Calculated properties

r2SCAN ΔSCF predicts that an O atom (neighbours Ga at 1.89 Å (which has 4 O), Ga at 1.90 Å (4 O), Ga at 2.00 Å (5 O)) in non-crystalline Ga-Zn oxide of metal composition Ga:Zn = 2:1 (quenched sample no. 7, free of defects) (remark: not checked against measurements; a learned potential made the glass) has an oxygen 1s core-level binding energy minus its mean value in the film without defects of 0.72 eV.

RPBE on r2SCAN geometries predicts that Sb substituting for Ni in amorphous Ni55W45 (averaged over sites) (remark: not checked against measurements; a learned potential made the glass; only 2 sites gave a value; sites were chosen for an easy hop of the host's atom) has an Eb(solute–V_Ni), neighbouring pair, positive for attraction of 0.25 eV and an energy barrier for hopping into an adjacent Ni vacancy of 0.63 eV.

DFT (LDA) gives polar orthorhombic (Pca21) HfO2 with Ba on 3.12% of the cation sites and Nb on 6.25% of the cation sites (stress-free, one quasi-random Hf29Nb2BaO64 cell, uniform polarization reversal with oxygen crossing the cation planes, through Pbcm) (remark: not checked against measurements) a ferroelectric switching barrier of 139.8 meV per formula unit, an energy difference between the reversed and initial states at fixed dopant positions of -0.5 meV per formula unit and a Ps along c (ΔP/2) of 66.5 μC/cm².

LAK on r2SCAN geometries gives a Zn atom (bonded to 4 O at 1.86 to 2.13 Å) in non-crystalline Ga-Zn oxide of metal composition Ga:Zn = 1:2 (quenched sample no. 3, free of defects) (remark: such values missed their lab check; a learned potential made the glass) a ⁶⁷Zn quadrupolar coupling constant C_Q of -30.9 MHz.

DFT (PBEsol) predicts that the band of the antisymmetric Ru-C stretch of CH bonded to two C and Ru (one mode per cell) at the reacting site after the step O-H* + RuCp2 → O-Ru(C5H5)* + CpH on hydroxylated monoclinic HfO2(-111), with 2.3 terminal OH and 2.3 bridging OH per nm² (1.3 nm² cell) (remark: not checked against measurements; the product may have lower forms; less sure, as it couples to atoms that were held; rough, from few k-points) has an integrated IR absorption intensity per cell, summed over both in-plane polarisations of 81 km/mol.

DFT (r2SCAN) gives a Ga atom (with a share of the trapped electrons; neighbours O at 1.84, 1.93 and 1.98 Å; nearest metal Zn at 2.71 Å; 1.69 Å from the defect) at an O vacancy holding one H (charge -1; as H on metal; the missing O was bonded to 1 In, 1 Ga and 2 Zn; nearest metals Ga at 1.7 Å, Zn at 1.9 Å, In at 2.1 Å, Zn at 2.2 Å and Zn at 3.4 Å) in a-InGaZnO4 obtained at a quenching rate of 270 K ps⁻¹ (remark: not checked against measurements; a learned potential made the glass; metals trap two of the electrons, and in HSE06 such forms are almost never as stable as charge +1; without the cell's charged background, about 0.2 eV higher per unit of positive charge; with the core hole its sign may differ) an initial-state contribution to the Ga 1s binding energy shift from the average over Ga atoms in the defect-free film of 0.22 eV and an initial-state Ga 1s core-level binding energy shift relative to the same atom in the defect-free structure of -0.11 eV.

r2SCAN with semicore states gives an In atom (bonded to 5 O at 2.08 to 2.22 Å) (the lower in coupling of 2 such) in amorphous In-Zn oxide (In:Zn = 5:1) (defect-free, quenched sample 5) (remark: such values missed their lab check, which had only other elements; a learned potential made the glass) a QCC C_Q for In-115 of 268 MHz.

HSE06-D3(BJ) on r2SCAN+rVV10 geometries predicts that one He atom on free-standing graphene with a trivacancy (remark: r2SCAN+rVV10 missed its lab check on the few such cases measured) has a ΔE_ads in the physisorption well (negative when bound) of -0.022 eV.

LAK on r2SCAN geometries gives an In atom (with a share of the trapped electrons; neighbours O at 2.07, 2.14 and 2.22 Å; nearest metal Zn at 2.58 Å; 1.84 Å from the defect) at an O vacancy (charge 0; the missing O was bonded to 3 In and 1 Zn; nearest metals Zn at 1.8 Å, In at 1.8 Å, In at 2.5 Å, In at 2.7 Å and Zn at 3.8 Å) in non-crystalline In-Zn oxide of metal composition In:Zn = 2:1 (remark: such values missed their lab check, which had only other elements; a learned potential made the glass; the sign means little, as η is near 1) a QCC C_Q for In-115 of 304 MHz and an EFG asymmetry parameter η of 0.98.

LAK on r2SCAN geometries gives a Ga atom (neighbours O at 1.89, 1.91, 1.93 and 2.09 Å; H at 1.62 Å; nearest metal Ga at 3.08 Å; 1.62 Å from the defect) at interstitial H (charge -1; as H on metal; nearest metals Ga at 1.6 Å, Ga at 2.3 Å, Ga at 2.8 Å, Ga at 2.9 Å and Zn at 3.0 Å) in amorphous Ga-Zn oxide (Ga:Zn = 5:1) (remark: such values missed their lab check; a learned potential made the glass; usually not the lowest form at this charge; the sign means little, as η is near 1) a C_Q (e²qQ/h) of ⁷¹Ga of 12.3 MHz and an EFG asymmetry parameter η of 0.92.

r2SCAN with HSE06 band edges + a polaron self-interaction correction predicts that Ca on Ge's site in rutile GeO2 (space group P42/mnm) has a ZPL (e⁻ capture at q = -1) of 2.40 eV, a reorganization energy for electron capture by the q = -1 defect of 1.14 eV, an average vibrational quantum for electron capture by a centre of charge -1 of 65 meV, a Huang–Rhys factor (lower bound) for electron capture in the -1 charge state of 17.6, a classical electron capture barrier ΔEb (initial charge -1) of 0.35 eV and an emission FWHM at 300 K for electron capture in charge state -1 of 0.69 eV.

r2SCAN on r2SCAN+rVV10 geometries predicts that the adsorbed product of the step InMe2* → InMe* + Me* (earlier: InMe3 dissociates at its bond to Me) on clean Ge(100)-p(2×2) surface with asymmetric dimers (surface concentration Γ = 0.78 nm⁻²) (remark: the product may have lower forms) has a ΔE_vac relative to the adsorbate-free surface of -0.57 eV.

HSE06 on r2SCAN geometries gives interstitial Ta at the Frank partial of vacancy type in Si (space group Fd-3m) (Burgers vector 1/3⟨111⟩, line along ⟨110⟩, fault plane (111), core structure: 5/7 ring, with every atom fourfold, one defect per 15.4 Å of line) (remark: the same calculation in r2SCAN missed its lab check) a defect–dislocation interaction energy at defect charge q = 0, with attraction counted as positive of 1.73 eV, a defect–dislocation interaction energy at defect charge q = +1, with attraction counted as positive of 1.70 eV and a defect–dislocation interaction energy at defect charge q = -1, with attraction counted as positive of 2.10 eV.

binary-encounter-Bethe (BEB) theory on G0W0 levels//ωB97X-D3(BJ) predicts that gaseous GaMe2(iPr-amd) (name: (N,N'-diisopropylacetamidinato)dimethylgallium) (remark: not checked against measurements) has a ⟨σ_ion v⟩ for Maxwellian electrons at kT_e = 2 eV of 1e-15 m³/s, a ⟨σ_ion v⟩ for Maxwellian electrons at kT_e = 3 eV of 7.8e-15 m³/s, a ⟨σ_ion v⟩ for Maxwellian electrons at kT_e = 5 eV of 4.9e-14 m³/s and a ⟨σ_ion v⟩ for Maxwellian electrons at kT_e = 10 eV of 2.6e-13 m³/s.

optB88-vdW//rev-vdW-DF2 gives H abstraction from N2H4* forming NH2NH* and H* on Ir(211) functionalized with 1.6 acac per nm² (1.82 nm² cell, acac: acetylacetonate) (remark: the same calculation in rev-vdW-DF2 missed its lab check on clean surfaces' barriers; the layer rearranges into a higher form than its reference, and a lower one may exist; the layer has a lower arrangement that the search missed; the layer rearranges into a lower form than its reference; the search may have missed a lower arrangement of the layer) a forward activation barrier from the adsorbed reactant of 0.88 eV and a reverse reaction barrier with respect to separately adsorbed products of 1.14 eV.

optB88-vdW//rev-vdW-DF2 gives the reaction CH3OH* → CH2OH* + H* on Mo(110) precovered with 6.2 I per nm² (1.12 nm² cell) (remark: not checked against measurements) a reaction energy at infinite separation of the adsorbed species of 0.18 eV.

transition-state theory with Eckart tunneling on ωB97M-V//ωB97X-D3(BJ) predicts that the protonolysis reaction Ru(OH)F4(g) + H2O(g) → Ru(OH)2F3(g) + HF(g) (remark: this method missed its lab check on rates; needs a change of spin, so may be far slower; overstated, as the saddle lies below the reactants) has a log₁₀(k∞/cm³ molecule⁻¹ s⁻¹) at 100 °C for the quartet pathway of -9.3, a log₁₀(k∞/cm³ molecule⁻¹ s⁻¹) at 200 °C for the quartet pathway of -9.4, a log₁₀(k∞/cm³ molecule⁻¹ s⁻¹) at 300 °C for the quartet pathway of -9.9 and a log₁₀(k∞/cm³ molecule⁻¹ s⁻¹) at 400 °C for the quartet pathway of -10.4.

optB88-vdW//rev-vdW-DF2 gives the reaction Hf(N(CH3)2)3(NH3)(Cp)* → Hf(HN(CH3)2)(N(CH3)2)2(NH2)(Cp)* on Hf/N-terminated HfN(100) (remark: the same calculation in rev-vdW-DF2 missed its lab check; a much lower path may exist) a forward activation barrier from the adsorbed reactant of 1.83 eV.

DD-r2SCAN gives zirconium-site manganese (MnZr) in monoclinic ZrO2 (total spin moment of 4 μB in the +1 charge state and 3 μB in the 0 charge state) (remark: the spin is unsure; from an extrapolated curve; such values missed their lab check) an E(q = +1, Req of q = 0) − E(q = +1, Req of q = +1) of 1.15 eV and a Huang–Rhys factor in charge state +1, starting from the geometry of charge state 0 of 30.

HSE06 on r2SCAN geometries predicts that a Zn atom (neighbours O at 1.92, 1.98 and 2.03 Å; nearest metal Ga at 2.62 Å; 2.28 Å from the defect) at an O vacancy holding one H (charge 0; as H on metal; the missing O was bonded to 1 In, 1 Ga and 1 Zn; nearest metals Zn at 2.3 Å, Ga at 2.4 Å, In at 2.6 Å, Ga at 2.9 Å and Zn at 3.1 Å) in amorphous In-Ga-Zn oxide (In:Ga:Zn = 1:4:1) (remark: not checked against measurements; a learned potential made the glass; the isotropic part lacks core polarization; this form is never the stable one in HSE06) has an a_iso(⁶⁷Zn) of 210 MHz, a ⁶⁷Zn hyperfine tensor eigenvalue closest to zero of 199 MHz, a ⁶⁷Zn HFC tensor principal value of intermediate magnitude of 202 MHz and a largest-magnitude principal component of the zinc-67 hyperfine interaction of 229 MHz.

r2SCAN+rVV10 predicts that Co(0001) + 28.5 H/nm² (adsorbed on the bare surface) (A = 0.63 nm² per surface cell) (remark: a lower structure may exist) has a nbb,broken per simulation cell of 0.

rev-vdW-DF2 gives an ordered monolayer of the carboxylic acid C19H38O2 (R-COOH → RCOO* + H*, R = octadecyl, H* on a surface anion) on rutile TiO2, clean (110) surface (3.49 × 10¹⁴ molecules/cm², 2 per cell) (remark: this kind of calculation missed its lab check; sensitive to the slab's thickness; such tilts were far too large) an average chain tilt angle with respect to the surface normal of 52 °.

LC-ωPBE-D3(BJ)/SMD//B3LYP-D4 predicts that the aqueous reaction in which water, with the help of ethane-1,2-diamine, splits the Si–C bond of Si(OSiH3)2(OH)–CH3 (a cluster model of a low-dielectric-constant organosilicate) (associative pathway, 3 additional explicit waters, etchant concentration 1 mol/L) (remark: this method missed its lab check) has a complexation free energy at 25 °C (reactant complex minus separated reactants) of 10.3 kJ mol⁻¹, a Gibbs free energy of the first transition state (Si-O bond formation and H transfer) relative to the separated reactants at 25 °C of 57.7 kJ mol⁻¹, a ΔG(separated reactants → intermediate adduct) at 25 °C of 45.8 kJ mol⁻¹, a Gibbs free energy change ΔG on going from the separated reactants to the second TS (Si–C scission and hydrogen transfer) at 25 °C of 160.1 kJ mol⁻¹ and a Gibbs free energy change from the separated reactants to the product complex at 25 °C of -87.4 kJ mol⁻¹.

RPBE//r2SCAN+rVV10 predicts that the removal of one surface atom as AuF(g) on Au(111) + 3.4 F/nm² (adsorbed on the bare surface) (A = 0.87 nm² per surface cell) (remark: not checked against measurements; an upper bound) has an E_removal (easiest site found, any ligands from the surface) of 1.95 eV.

DFT (r2SCAN) predicts that an O atom (bonded to 1 In and 3 Zn; 2.34 Å from the defect) at an O vacancy holding one H (charge +1; as H on metal; the missing O was bonded to 5 Zn; nearest metals Zn at 1.9 Å, Zn at 2.0 Å, Zn at 2.1 Å, Zn at 2.4 Å and Zn at 2.5 Å) in amorphous In-Zn oxide (In:Zn = 1:2) (remark: not checked against measurements; a learned potential made the glass; without the cell's charged background, about 0.2 eV higher per unit of positive charge; with the core hole its sign may differ) has an initial-state contribution to the O 1s binding energy shift from the average over O atoms in the defect-free film of -0.23 eV and an initial-state O 1s core-level binding energy shift relative to the same atom in the defect-free structure of -0.03 eV.

DFT (PBEsol) predicts that diffusion of interstitial tin in cubic Y2O3 (space group Ia-3, cubic) (path: the lowest for long-range travel, charge +4) (remark: not checked against measurements) has a ΔP_min, lowest principal value of the transition-state elastic dipole tensor less the orientational average of the ground-state one (P > 0 for expansion) of -8.4 eV, a ΔP2 (ΔP1 ≤ ΔP2 ≤ ΔP3), principal values of the saddle-point elastic dipole minus the orientation-averaged ground-state dipole, positive = expansive of 8.2 eV and a largest eigenvalue of ΔPij = Pij(saddle) − ⟨Pij(ground state)⟩ averaged over orientations (positive for lattice expansion) of 21.2 eV.

LAK ΔSCF on r2SCAN geometries gives an O atom (neighbours Ga at 1.84 Å (which has 4 O), Ga at 1.90 Å (5 O), In at 2.39 Å (5 O)) in amorphous In-Ga-Zn-O (In:Ga:Zn = 1:2:1) (quenched sample no. 6, free of defects) (remark: not checked against measurements; a learned potential made the glass) an oxygen 1s core-level binding energy minus its mean value in the film without defects of -0.17 eV.

r2SCAN+rVV10 predicts that the Zn_n cluster (n = 3) adsorbed on a 1T-phase HfS2 monolayer (most favorable adsorption geometry found, cluster unreacted with the surface) (remark: this method missed its lab check; the flat form isn't level) has an energy gain per atom on clustering of isolated adatoms (positive if clustering is favorable) of 0.54 eV, a detachment energy of one atom to an isolated adatom of 1.20 eV, a ΔE per atom relative to bulk metal of 0.96 eV and a cohesive energy per atom of the adsorbed cluster, including its bonding to the surface, vs. free atoms (positive = bound) of 0.73 eV.

PBE0-D3(BJ)//ωB97X-D3(BJ) gives gaseous La(NMe2)2(OH) (name: bis(dimethylamido)(hydroxo)lanthanum) (remark: not checked against measurements) a vertical ionization energy of 6.88 eV, an adiabatic ionization energy (AIE) of 6.40 eV, a VEA of 0.26 eV, an electron affinity (adiabatic) of 0.41 eV and a vertical detachment energy (VDE) of the anion of 0.53 eV.

hybrid DFT (HSE06) predicts that interstitial H near the interface of HfO2 on Si(001) (0.6 Å into the amorphous HfO2 from interface 2, the lower (001) face of Si against HfO2, bonded to 1 O at charge +1, bonded to 1 Si at charge -1, Fermi level at the VBM of Si, against H2 molecules) (remark: one site in one model; not checked against measurements) has a defect formation energy E_f for q = +1 of -0.50 eV, a defect formation energy E_f for q = 0 of 1.20 eV and a defect formation energy E_f for q = -1 of 1.11 eV.

DFT (r2SCAN) gives aluminum-site niobium (NbAl) in Al7BN8 (space group Cm, monoclinic) (chemically ordered alloy, 4b site, 4 N neighbors, mean bond length 1.90 Å) (remark: this charge state isn't settled) a QTAIM charge of the Nb atom with the defect in the 0 charge state of 1.73 e and a QTAIM charge of the Nb atom with the defect in the -1 charge state of 1.23 e.

DFT (r2SCAN) gives an In atom (bonded to 5 O; 2.74 Å from the defect) at interstitial H (charge -1; as a hydroxyl; nearest metals In at 2.6 Å, In at 2.7 Å, In at 2.9 Å, In at 3.2 Å and In at 3.2 Å) in glassy In2O3 (remark: such values missed their lab check, which had only other elements; a learned potential made the glass; metals trap two of the electrons, and in HSE06 such forms are almost never as stable as charge +1; includes a lasting rearrangement of the glass) a QCC C_Q for In-115 of -133 MHz and an EFG asymmetry parameter η of 0.37.